DFT results

Crystal  System  Theory  Remark  Result
isolated slab of 4 cation layers cleaved from bulk rutile SnO2 (P42/mnm) along the (110) plane  2×1 cell, with 2 NH3 taken up on each face per 43 Å² cell  r2SCAN+rVV10  not checked against measurements  interlayer separation Δz between cation planes 1 and 2 (plane 1 at the surface, two-face average) 3.363 Å; interlayer separation Δz between cation planes 2 and 3 (plane 1 at the surface, two-face average) 3.358 Å
freestanding Al2O3 thin film with (010) surfaces and 10 cation layers derived from the bulk θ structure (C2/m)  indexed on a 11.8 × 2.9 × 5.6 Å cell, with 3 HF taken up on each face per 64 Å² cell  r2SCAN+rVV10  not checked against measurements  interlayer separation Δz between cation planes 1 and 2 (plane 1 at the surface, two-face average) 1.356 Å; interlayer separation Δz between cation planes 2 and 3 (plane 1 at the surface, two-face average) 1.500 Å; interlayer separation Δz between cation planes 3 and 4 (plane 1 at the surface, two-face average) 1.435 Å; interlayer separation Δz between cation planes 4 and 5 (plane 1 at the surface, two-face average) 1.462 Å; interlayer separation Δz between cation planes 5 and 6 (plane 1 at the surface, two-face average) 1.445 Å